[LAK on r2SCAN geometries] InGaZnO4 in a low-density amorphous state at 4.75 g/cm³, Ga atom (bonded to 4 O; 3.30 Å from the defect) at an O vacancy holding one H (charge +1; as H on metal; the missing O was bonded to 2 Ga and 1 Zn; nearest metals Zn at 2.0 Å, Ga at 2.5 Å, Ga at 3.3 Å, In at 3.6 Å and In at 3.7 Å) (remark: such values missed their lab check; a learned potential made the glass; includes a lasting rearrangement of the glass): ⁷¹Ga quadrupolar coupling constant C_Q = 18.0 MHz
[LAK on r2SCAN geometries] amorphous In-Ga-Zn-O (In:Ga:Zn = 2:1:1), Ga atom (bonded to 5 O; 2.68 Å from the defect) at interstitial H (charge -1; as a hydroxyl; nearest metals Zn at 2.5 Å, Zn at 2.6 Å, Ga at 2.7 Å, In at 2.8 Å and Ga at 3.0 Å) (remark: such values missed their lab check; a learned potential made the glass; the structure isn't a minimum in HSE06; metals trap two of the electrons, and in HSE06 such forms are almost never as stable as charge +1; includes a lasting rearrangement of the glass): ⁷¹Ga quadrupolar coupling constant C_Q = 17.5 MHz
[LAK on r2SCAN geometries] amorphous Ga2O3 (a-Ga2O3), Ga atom (bonded to 6 O; 3.99 Å from the defect) at an O vacancy (charge 0; the missing O was bonded to 3 Ga; nearest metals Ga at 1.2 Å, Ga at 1.9 Å, Ga at 2.5 Å, Ga at 3.3 Å and Ga at 3.4 Å) (remark: such values missed their lab check; a learned potential made the glass; includes a lasting rearrangement of the glass): ⁷¹Ga quadrupolar coupling constant C_Q = -18.7 MHz
[r²SCAN] amorphous In-Ga-Zn-O (In:Ga:Zn = 2:2:1), Ga atom (bonded to 4 O; 2.42 Å from the defect) at interstitial H (charge +1; as a hydroxyl; nearest metals Ga at 2.4 Å, Ga at 2.4 Å, In at 2.9 Å, In at 3.1 Å and Ga at 3.1 Å) (remark: such values missed their lab check; a learned potential made the glass): ⁷¹Ga quadrupolar coupling constant C_Q = -21.9 MHz, ηQ = 0.16
[HSE06 on r2SCAN geometries] amorphous In-Ga-Zn oxide (In:Ga:Zn = 1:3:2), Ga atom (bonded to 4 O; 3.02 Å from the defect) at interstitial H (charge -1; as H on metal; nearest metals Ga at 1.5 Å, Zn at 2.6 Å, Ga at 3.0 Å, Ga at 3.0 Å and Ga at 3.1 Å) (remark: such values missed their lab check; a learned potential made the glass; usually not the lowest form at this charge): ⁷¹Ga quadrupolar coupling constant C_Q = 21.6 MHz
[LAK on r2SCAN geometries] amorphous In-Ga-Zn oxide (In:Ga:Zn = 4:1:1), Ga atom (bonded to 6 O at 1.88 to 2.30 Å), defect-free, quenched sample 4 (remark: such values missed their lab check; a learned potential made the glass): ⁷¹Ga quadrupolar coupling constant C_Q = -22.3 MHz
[LAK on r2SCAN geometries] amorphous In-Ga-Zn-O (In:Ga:Zn = 1:1:2), Ga atom (bonded to 4 O; 3.82 Å from the defect) at interstitial H (charge +1; as a hydroxyl; nearest metals Zn at 2.6 Å, In at 2.6 Å, In at 2.8 Å, Zn at 2.8 Å and Ga at 3.0 Å) (remark: such values missed their lab check; a learned potential made the glass; the sign means little, as η is near 1): ⁷¹Ga quadrupolar coupling constant C_Q = -15.1 MHz
[LAK on r2SCAN geometries] amorphous In-Ga-O with In:Ga = 1:1, Ga atom (neighbours O at 1.89, 1.93, 1.95, 2.07 and 2.31 Å; H at 1.70 Å; nearest metal In at 3.21 Å; 1.7 Å from the defect) at interstitial H (charge -1; as H on metal; nearest metals Ga at 1.7 Å, In at 2.0 Å, Ga at 2.7 Å, In at 3.3 Å and In at 3.3 Å) (remark: such values missed their lab check; a learned potential made the glass; usually not the lowest form at this charge; the sign means little, as η is near 1): ⁷¹Ga quadrupolar coupling constant C_Q = -18.1 MHz, ηQ = 0.91
[r²SCAN] amorphous In-Ga-Zn-O (In:Ga:Zn = 1:2:1), Ga atom (bonded to 5 O at 1.84 to 2.32 Å), defect-free quenched configuration #3 (remark: such values missed their lab check; a learned potential made the glass): ⁷¹Ga quadrupolar coupling constant C_Q = -15.6 MHz, ηQ = 0.51
[r²SCAN] amorphous In-Ga-Zn-O (In:Ga:Zn = 1:3:6), Ga atom (neighbours O at 1.83, 1.88 and 1.94 Å; H at 1.57 Å; nearest metal Zn at 3.04 Å; 1.57 Å from the defect) at an O vacancy holding one H (charge -1; as H on metal; the missing O was bonded to 1 Ga and 3 Zn; nearest metals Zn at 1.4 Å, Zn at 1.4 Å, Zn at 1.6 Å, Zn at 3.4 Å and Zn at 3.4 Å) (remark: such values missed their lab check; a learned potential made the glass; metals trap two of the electrons, and in HSE06 such forms are almost never as stable as charge +1): ⁷¹Ga quadrupolar coupling constant C_Q = 23.9 MHz, ηQ = 0.64
[LAK on r2SCAN geometries] amorphous In-Ga-Zn-O (In:Ga:Zn = 2:1:3), Ga atom (bonded to 5 O at 1.86 to 2.02 Å), defect-free quenched configuration #1 (remark: such values missed their lab check; a learned potential made the glass): ⁷¹Ga quadrupolar coupling constant C_Q = 19.0 MHz
[HSE06 on r2SCAN geometries] amorphous In-Ga-Zn-O (In:Ga:Zn = 1:4:1), Ga atom (bonded to 4 O; 3.18 Å from the defect) at an O vacancy (charge 0; the missing O was bonded to 1 In and 2 Ga; nearest metals In at 1.1 Å, Ga at 1.5 Å, Ga at 3.2 Å, Ga at 3.3 Å and Ga at 3.4 Å) (remark: such values missed their lab check; a learned potential made the glass; includes a lasting rearrangement of the glass): ⁷¹Ga quadrupolar coupling constant C_Q = 22.7 MHz
[LAK on r2SCAN geometries] amorphous In-Ga-Zn-O (In:Ga:Zn = 3:1:2), Ga atom (bonded to 4 O at 1.82 to 1.91 Å), defect-free quenched configuration #1 (remark: such values missed their lab check; a learned potential made the glass): ⁷¹Ga quadrupolar coupling constant C_Q = 12.7 MHz
[r²SCAN] amorphous Ga-Zn oxide (Ga:Zn = 2:1), Ga atom (bonded to 4 O; to 5 O without the defect; 2.32 Å from the defect) at an O vacancy holding one H (charge +1; as H on metal; the missing O was bonded to 3 Ga; nearest metals Ga at 1.8 Å, Ga at 2.0 Å, Ga at 2.3 Å, Zn at 3.2 Å and Ga at 3.3 Å) (remark: such values missed their lab check; a learned potential made the glass): ⁷¹Ga quadrupolar coupling constant C_Q = -12.9 MHz, ηQ = 0.83
[r²SCAN] amorphous Ga-Zn oxide (Ga:Zn = 5:1), Ga atom (bonded to 5 O at 1.84 to 2.22 Å), defect-free, quenched sample 1 (remark: such values missed their lab check; a learned potential made the glass): ⁷¹Ga quadrupolar coupling constant C_Q = 25.7 MHz, ηQ = 0.64
[r²SCAN] amorphous Ga-Zn-O with Ga:Zn = 1:1, Ga atom (bonded to 4 O; 3.78 Å from the defect) at an O vacancy holding one H (charge +1; as H on metal; the missing O was bonded to 1 Ga and 3 Zn; nearest metals Zn at 1.7 Å, Zn at 1.8 Å, Zn at 2.6 Å, Ga at 3.2 Å and Ga at 3.2 Å) (remark: such values missed their lab check; a learned potential made the glass; includes a lasting rearrangement of the glass; the sign means little, as η is near 1): ⁷¹Ga quadrupolar coupling constant C_Q = -27.4 MHz, ηQ = 0.99